Formula & Space group & Case & Method & Remark & Result \\
\hline
LaPdAuSn2 & P4/nmm & neutral Au vacancy, 30-atom cell & HSE & - & average DOS within approximately ±0.4 eV of the Fermi level 0.372 states/eV per atom \\
Ni$_3$In$_7$ & Im$\bar{3}$m & substitutional Mg on the In site (4-fold site), on 1 of 28 sublattice sites & SG4 & - & average DOS within approximately ±0.4 eV of the Fermi level 0.327 states/eV per atom \\
Li3CeAs2 & P-3m1 & - & PBEsol+SOC & - & average DOS within approximately ±0.4 eV of the Fermi level 1.247 states/eV per atom; largest on-site spin moment 0.768 Bohr magnetons; maximum on-site orbital magnetic moment (absolute value) 0.690 Bohr magnetons \\
BaIrRhB$_2$ & I$\bar{4}$m2 & neutral Ir self-interstitial, 25-atom simulation cell & GGA-PBEsol & - & average DOS within approximately ±0.4 eV of the Fermi level 0.278 states/eV per atom \\
Ca$_2$Cu$_3$ZnGe$_4$ & P$\bar{4}$m2 & - & HSEsol & - & average DOS within approximately ±0.4 eV of the Fermi level 0.270 states/eV per atom \\
Zr2Co3Al & P63/mmc & Pt substituting for Co, 16.7% Pt & GGA-PBEsol & doubtful: the average over energy may be far from the value at the Fermi level itself, and can even change the other way & average DOS within approximately ±0.4 eV of the Fermi level 0.953 states/eV per atom \\
ZrTiN & Pmmn & - & GGA-PBEsol & - & average DOS within approximately ±0.4 eV of the Fermi level 0.696 states/eV per atom \\
Si$_6$C & R3m & neutral Si vacancy defect (site 11 of 12), 42-atom simulation cell & HSE & - & average DOS within approximately ±0.4 eV of the Fermi level 0.102 states/eV per atom \\
Ta$_2$CrMn$_3$ & R$\bar{3}$m & substitutional vanadium on the Ta site, on 1 of 8 sublattice sites & r2SCAN+rVV10 & doubtful & average DOS within approximately ±0.4 eV of the Fermi level 0.752 states/eV per atom; spin polarization P close to the Fermi level 25.31 %; total spin moment per cell 18.18 Bohr magnetons; largest on-site spin moment 2.291 Bohr magnetons \\
MoIr$_3$ & P6$_3$/mmc & substitutional Pt on the Ir site, on 1 of 18 sublattice sites & OFR2 & - & average DOS within approximately ±0.4 eV of the Fermi level 0.681 states/eV per atom \\
L12 NbRu$_3$ & Pm$\bar{3}$m & substitutional Ge on the Nb site, dopant: Ge, 12.5% & r2SCAN+rVV10 & - & average DOS within approximately ±0.4 eV of the Fermi level 1.039 states/eV per atom \\
In$_3$GaN$_2$As$_2$ & Cmm2 & neutral antisite As on the N sublattice, 32-atom simulation cell & r²SCAN & - & average DOS within approximately ±0.4 eV of the Fermi level 0.117 states/eV per atom \\
Y5Si3 & P63/mcm & Al substituting for Si, 1 in 12 & LDA & - & average DOS within approximately ±0.4 eV of the Fermi level 0.712 states/eV per atom \\
hexagonal Ti$_5$Si$_3$ & - & substitutional Au on the Ti site (15-fold site), on 1 of 20 sublattice sites & v2-sregTM & - & average DOS within approximately ±0.4 eV of the Fermi level 0.698 states/eV per atom \\
cubic Laves phase TiCo$_2$ & - & substitutional Nb on the Ti site, on 1 of 8 sublattice sites & TPSS & - & average DOS within approximately ±0.4 eV of the Fermi level 1.411 states/eV per atom \\
Y$_2$PtSi$_3$ & Fmmm & neutral Y vacancy defect (next to 4 Pt and 8 Si), 24-atom simulation cell & r²SCAN & - & average DOS within approximately ±0.4 eV of the Fermi level 0.304 states/eV per atom \\
Chevrel-phase SrMo$_6$Se$_8$ & - & - & r²SCAN & - & average DOS within approximately ±0.4 eV of the Fermi level 0.379 states/eV per atom \\
Nb$_2$Mn$_3$Pt & R$\bar{3}$m & - & LDA & - & average DOS within approximately ±0.4 eV of the Fermi level 1.171 states/eV per atom \\
V$_6$Cr$_7$ & R$\bar{3}$m & substitutional Zr on the vanadium site (15-fold site), on 1 of 24 sublattice sites & HISS & - & average DOS within approximately ±0.4 eV of the Fermi level 0.510 states/eV per atom \\
Sc$_6$GeAs$_2$Te$_3$ & P$\bar{1}$ & - & LDA & - & average DOS within approximately ±0.4 eV of the Fermi level 0.404 states/eV per atom \\
MgLa$_2$YCo & P4/mmm & - & r²SCAN & - & average DOS within approximately ±0.4 eV of the Fermi level 1.112 states/eV per atom \\
V$_5$S$_8$ & C2/m & substitutional Au on the S site (site 2 of 3), on 1 of 16 sublattice sites & GGA-PBEsol & doubtful: it relaxed to a cell whose proportions differ from the given one's by over 8% & average DOS within approximately ±0.4 eV of the Fermi level 0.651 states/eV per atom; spin polarization P close to the Fermi level 14.42 %; total spin moment per cell 2.43 Bohr magnetons; largest on-site spin moment 1.327 Bohr magnetons \\
Ba$_2$AlTe$_4$ & P2$_1$/m & substitutional Br on the Te site (site 1 of 3), on 1 of 16 sublattice sites & HSE & doubtful & average DOS within approximately ±0.4 eV of the Fermi level 0.111 states/eV per atom \\
Mg$_6$ZnAl & P3m1 & neutral antisite Mg on the Zn sublattice, 72-atom simulation cell & GGA-PBEsol & - & average DOS within approximately ±0.4 eV of the Fermi level 0.403 states/eV per atom \\
UIr$_2$Si$_2$ & I4/mmm & substitutional Sr on the U site, on 1 of 6 sublattice sites & GGA-PBEsol & - & average DOS within approximately ±0.4 eV of the Fermi level 1.248 states/eV per atom; spin polarization P close to the Fermi level 10.68 %; total spin moment per cell 2.34 Bohr magnetons; largest on-site spin moment 1.719 Bohr magnetons \\
YIn$_7$ & Fm$\bar{3}$m & substitutional Tl on the In site (next to 10 In and 2 Y), on 1 of 28 sublattice sites & LDA & - & average DOS within approximately ±0.4 eV of the Fermi level 0.486 states/eV per atom \\
UPdSn & P6$_3$/mmc & neutral U vacancy defect, 36-atom simulation cell & GGA-PBEsol & - & average DOS within approximately ±0.4 eV of the Fermi level 1.460 states/eV per atom; spin polarization P close to the Fermi level 46.89 %; total spin moment per cell 28.23 Bohr magnetons; largest on-site spin moment 2.211 Bohr magnetons \\
D019 Ti3Sn & P63/mmc & Pb substituting for Sn, 25% Pb & HISS & - & average DOS within approximately ±0.4 eV of the Fermi level 0.735 states/eV per atom \\
La$_4$Te$_7$ & Cmm2 & substitutional I on the Te site (5-fold site), on 1 of 21 sublattice sites & HSE & - & average DOS within approximately ±0.4 eV of the Fermi level 0.143 states/eV per atom \\
Ba$_2$GaBi$_5$ & I4mm & substitutional Sb on the Bi site (12-fold site), on 1 of 20 sublattice sites & TM & doubtful & average DOS within approximately ±0.4 eV of the Fermi level 0.461 states/eV per atom \\
MoIr2Co & Amm2 & Pt substituting for Ir (site 2 of 3), 1 in 16 & r²SCAN & - & average DOS within approximately ±0.4 eV of the Fermi level 0.592 states/eV per atom; spin polarization P close to the Fermi level 12.64 %; total spin moment per cell 10.86 Bohr magnetons; largest on-site spin moment 1.617 Bohr magnetons \\
FeCo$_2$Ni$_2$ & I4mm & - & r2SCAN+rVV10 & - & average DOS within approximately ±0.4 eV of the Fermi level 0.840 states/eV per atom; spin polarization P close to the Fermi level -66.27 %; largest on-site spin moment 2.906 Bohr magnetons \\